compound & symmetry & method & formation energy per atom [eV per atom] \\
\hline
Nb3B2 & P4/mbm & r2SCAN meta-GGA & -0.7 \\